Calculated properties

According to DFT-PBEsol, FeRuSrGe2(100) (space group I-4m2, #119) (8.2-Å-thick slab) has an electronic DOS in a window of about ±0.2 eV centered on the Fermi energy of 0.575 states/eV per atom, a DOS spin polarization near EF of -31.40 % and a largest on-site spin moment of 2.065 Bohr magnetons. According to PET-OMat-S (machine-learned potential), V3Ti5C2N2(010) (space group Cm, #8) (10.2-Å-thick slab) has a surface energy of 2.2 J/m².